## Al3Ni2Ti (#123)
PBEsol results
E_f: -0.60 eV/atom

## ordered Hf0.5Ti0.5Ga (#123)
SevenNet-0 (machine-learned potential) results
E_f: -0.51 eV/atom

## HfZr3Ga4 (Cm)
PET-OMAD-S (machine-learned potential) results
E_f: -0.66 eV/atom

## Rh7Ti (#225)
r2SCAN+rVV10 results
E_f: -0.35 eV/atom

## AlGaIn2P2Sb2 (#1)
PBEsol results
E_f: -0.20 eV/atom

## MoNbSi4V2 (#25)
TPSS results
E_f: -0.33 eV/atom

## Sb2Se3 (#11)
PBEsol+D3(BJ) results
remark: doubtful: it includes the strain energy of another functional's geometry
E_f: -0.15 eV/atom
experiment: Sb2Se3 (phase not stated): formation enthalpy = -133 kJ/mol (298.15 K, derived from enthalpy of mixing at 935 K, liquid mixing calorimetry)

## CuIn2Pt3 (#164)
HSE06 results
E_f: -0.28 eV/atom